{"formula": "lead iron tantalate", "sg": "P4/mmm", "xc": "SevenNet-0 (machine-learned potential)", "remark": "not the ground state", "softest optical mode frequency at q = 0 (negative if unstable) [cm-1]": -103.4}